r2SCAN+rVV10 predicts that cubic Cs3 Nb1 Po4 in I4̄3m has a ΔHf of -0.76 eV/atom. DFT-r2SCAN gives tetragonal Ca2 Ge2 Sn1 in P4/mbm a ΔHf of -0.62 eV/atom. DFT-r2SCAN predicts that hexagonal Al3 Ir1 Mg2 in P6₃/mmc has a ΔHf of -0.48 eV/atom. DFT-r2SCAN gives orthorhombic Ni1 Sr2 Zn3 in Pmm2 a ΔHf of -0.17 eV/atom.